Calculated properties

InGaAlP3 in Imm2 (+3% biaxial strain in the (001) plane) was studied in revPBE, where its directionally averaged hole effective mass (harmonic mean) equals 0.236 mₑ, its E_strained − E_unstrained equals 13.23 meV atom⁻¹ and its mean in-plane stress (negative in compression) equals 3.019 GPa.

Within optB88-vdW, SrFe₂HfO₆ in #146 (biaxially strained by +3% in the (0001) plane) is found to have a directionally averaged hole effective mass (harmonic mean) of 3.285 mₑ and a maximum spin magnetic moment on a single atom of 3.763 Bohr magnetons.

Within GGA-PBE, InAlN₂ in #156 is found to have a directionally averaged hole effective mass (harmonic mean) of 0.446 mₑ.

Within optB88-vdW, Pb₄Sn₂P₂O₁₃ in #44 is found to have a directionally averaged hole effective mass (harmonic mean) of 0.937 mₑ.

TiSi₃C₄ in #156 (-3% axial strain in the [112̄0] direction) was studied in LDA (remark: doubtful), where its directionally averaged hole effective mass (harmonic mean) equals 0.799 mₑ.

Within WC, InAl3O6 in Cm (-2.25% biaxial strain in the (100) plane, other dimensions held) is found to have a directionally averaged hole effective mass (harmonic mean) of 2.610 mₑ.

Within GGA-PBEsol, Al4SbAs3 in P3m1 is found to have a directionally averaged hole effective mass (harmonic mean) of 0.263 mₑ, a Voigt–Reuss–Hill shear modulus of 34.66 GPa, a modulus of elasticity (Hill average) of 88.55 GPa, an elastic stiffness constant C11 of 117.0 GPa and an elastic stiffness constant C12 of 45.31 GPa.

Within r²SCAN, MnO₂ in #102 (at 12 GPa) (remark: doubtful) is found to have a directionally averaged hole effective mass (harmonic mean) of 1.650 mₑ.

Within r2SCAN+D3(BJ), HgZnSe2 in P-4m2 is found to have a directionally averaged hole effective mass (harmonic mean) of 0.105 mₑ and a structural energy difference relative to the P3̄m1 form of -143.6 meV atom⁻¹.

Within GGA-PBEsol, γ-Y₂Si₂O₇ (biaxially strained by -2.25% in the (001) plane) is found to have a directionally averaged hole effective mass (harmonic mean) of 2.035 mₑ, an E_strained − E_unstrained of 9.586 meV atom⁻¹ and a mean in-plane stress (negative in compression) of -5.246 GPa.

Within GGA-PBE, Al3PAsSb in P3m1 (at 2 GPa) is found to have a directionally averaged hole effective mass (harmonic mean) of 0.251 mₑ.

Y2GeSiO7 in C2/m (-1% uniaxial strain along [100]) was studied in GGA-PBEsol (remark: doubtful), where its directionally averaged hole effective mass (harmonic mean) equals 2.946 mₑ.

Cd₈SSe₇ in #6 (+4.5% shear deformation between [100] and [001]) was studied in GGA-PBE, where its directionally averaged hole effective mass (harmonic mean) equals 0.227 mₑ.

BeLa₂Sb₂Te in #187 (at 3 GPa) was studied in rev-vdW-DF2 (remark: doubtful: the gap is so narrow that the bands may be inverted), where its directionally averaged hole effective mass (harmonic mean) equals 0.409 mₑ.

Zn₂InAl₃O₈ in #166 was studied in GGA-PBEsol, where its directionally averaged hole effective mass (harmonic mean) equals 1.764 mₑ.

tetragonal perovskite BaTiO₃ (+0.8% axial strain in the [001] direction) was studied in r²SCAN (remark: doubtful), where its directionally averaged hole effective mass (harmonic mean) equals 1.291 mₑ.

Within GGA-PBEsol, K₂NbBiO₆ in #225 (remark: doubtful) is found to have a directionally averaged hole effective mass (harmonic mean) of 1.437 mₑ.

Pb₂CuTeO₆ in #87 (ε_biax = +2% in the (001) plane, all other strains zero) was studied in r2SCAN+rVV10, where its directionally averaged hole effective mass (harmonic mean) equals 1.402 mₑ, its maximum spin magnetic moment on a single atom equals 0.686 Bohr magnetons, its E_strained − E_unstrained equals 10.95 meV atom⁻¹ and its mean in-plane stress (negative in compression) equals 6.492 GPa.

Within mBJ, orthorhombic Ag₂SO₄ (ε_biax = -3% in the (100) plane, all other strains zero) (remark: doubtful) is found to have a directionally averaged hole effective mass (harmonic mean) of 1.797 mₑ.

SnGeN2 in Ima2 (+1.5% biaxial strain in the (001) plane, other dimensions held) was studied in PW91, where its directionally averaged hole effective mass (harmonic mean) equals 0.655 mₑ, its E_strained − E_unstrained equals 4.564 meV atom⁻¹ and its mean in-plane stress (negative in compression) equals 3.118 GPa.

Sr₂HfTiO₆ in #25 was studied in GGA-PBEsol (remark: doubtful), where its directionally averaged hole effective mass (harmonic mean) equals 1.305 mₑ.

Within GGA-PBEsol, HfZrC2O8 in I-4m2 (at 1.5 GPa) (remark: doubtful: the k-points may have missed a band edge, or a crossing of bands) is found to have a directionally averaged hole effective mass (harmonic mean) of 2.132 mₑ.

Within GGA-PBEsol, MgCd3S2Se2 in P3m1 is found to have a directionally averaged hole effective mass (harmonic mean) of 0.296 mₑ, a Voigt–Reuss–Hill shear modulus of 16.19 GPa, a modulus of elasticity (Hill average) of 44.22 GPa, an elastic stiffness constant C11 of 77.75 GPa and an elastic stiffness constant C12 of 46.70 GPa.

Within GGA-PBEsol, InGaAl₂O₆ in #146 (biaxially strained by +1.5% in the (0001) plane) is found to have a directionally averaged hole effective mass (harmonic mean) of 1.998 mₑ, an E_strained − E_unstrained of 5.894 meV atom⁻¹ and a mean in-plane stress (negative in compression) of 6.618 GPa.

Na₂Hf₃Cl₈ in #160 (biaxially strained by +3% in the (112̄0) plane) was studied in r²SCAN (remark: doubtful), where its directionally averaged hole effective mass (harmonic mean) equals 2.028 mₑ and its E_strained − E_unstrained equals 7.902 meV atom⁻¹.

Within GGA-PBE, Sr3Zr2SnO9 in P4/mmm (on the lattice of Sr3Ti2SnO9) is found to have a directionally averaged hole effective mass (harmonic mean) of 1.236 mₑ.

Within r²SCAN, KLaHfO₄ in #129 (remark: doubtful) is found to have a directionally averaged hole effective mass (harmonic mean) of 7.053 mₑ.

Within GGA-PBEsol, LaOCl in P4/nmm (remark: doubtful) is found to have a directionally averaged hole effective mass (harmonic mean) of 1.000 mₑ.

Within WC, PbSrHfTiO₆ in #216 (remark: doubtful) is found to have a directionally averaged hole effective mass (harmonic mean) of 1.422 mₑ.

Within r²SCAN, RbOH in #63 (+1.5% shear deformation between [010] and [001]) is found to have a directionally averaged hole effective mass (harmonic mean) of 2.030 mₑ, an E_strained − E_unstrained of 0.059 meV atom⁻¹ and a shear component of the stress tensor of 0.078 GPa.

Mg₂PBr in #187 (+3% shear deformation between [11̄00] and [112̄0]) was studied in GGA-PBE (remark: doubtful), where its directionally averaged hole effective mass (harmonic mean) equals 0.716 mₑ.

AlB₃N₄ in #38 (at 1 GPa) was studied in LDA (remark: doubtful), where its directionally averaged hole effective mass (harmonic mean) equals 1.319 mₑ.